DFT results

Within r2SCAN, static, by perturbation theory, Zn₂SnSe₄ [I4̄] is found to have a powder-averaged static d of 44.08 pm/V and a largest static d for like polarisations of 60.22 pm/V.
Na₂HgSiTe₄ [I4̄] was studied in r2SCAN, static, by perturbation theory, where its powder-averaged static d equals 48.33 pm/V and its largest static d for like polarisations equals 66.03 pm/V.
SrCaLaBiO6 [P21] was studied in r2SCAN, static, by perturbation theory, where its powder-averaged static d equals 0.73 pm/V and its largest static d for like polarisations equals 1.05 pm/V.
Within r2SCAN, static, by perturbation theory, As₁₆S₁₇ [P2] is found to have a powder-averaged static d of 10.01 pm/V and a largest static d for like polarisations of 16.76 pm/V.
Sr2Bi4Ti5O18 [Aea2] was studied in r2SCAN, static, by perturbation theory, where its powder-averaged static d equals 7.73 pm/V and its largest static d for like polarisations equals 15.36 pm/V.